Simulation summary

We ran r2SCAN on the V_In^{0} defect (site 3 of 3) in In5GaP4Sb2 in C222, #21 (24-atom simulation cell) and found that its mean outward shift of the defect site's first shell of neighbours is -0.150 Å and its largest shift of a host atom is 0.199 Å.

We ran r2SCAN+D4 on the (100) Rb3AuI2 surface in I4/mmm, #139 (5.1 Å slab) and found that its theoretical band gap is 3.73 eV.